Simulation summary

cubic Ir [Fm$\bar{3}$m], freestanding 0.95-nm-thick (110)-oriented thin film, 7 ML, T = 300 K, I ∥ [1$\bar{1}$0]
functional: RPBE on rescaled r2SCAN geometries
remark: not checked against measurements
ballistic conductance normalised to width: 20.4 G₀/nm
area-normalized ballistic conductance: 1.64 ×10¹⁵ S/m²
ballistic conductance per unit area relative to bulk: 0.823
conductivity ratio σ/σ$_{bulk}$ assuming equal, constant relaxation times: 0.560